Simulation summary

With MS-PBEl, we obtain for Mn3Cr5Co4Ge4 (#215) (remark: doubtful: it includes the strain energy of another functional's geometry) an alloy formation enthalpy from the F-43m parent compounds Cr2CoGe and Mn2CoGe of -73.92 meV per atom.